Simulation summary

crystal & case & method & isotropic ¹³C hyperfine coupling a [MHz] & axial ¹³C hyperfine coupling b (A∥ = a + 2b) [MHz] & net spin on the atom (in its Voronoi cell) [electrons] \\
\hline
4H-SiC & C vacancy paired with a substitutional Mg impurity at the Si site, 4H polytype, charge -1, spin 1/2, on the hexagonal site of C and the quasi-cubic site of Si, about Cs symmetry, nucleus: C with 4 Si at 1.87 to 1.90 Å, 4.88 Å from the atom with the most spin, mean of 2 alike & DD-PBE0 on HSE06 geometries & 20.5 & 2.68 & 0.030 \\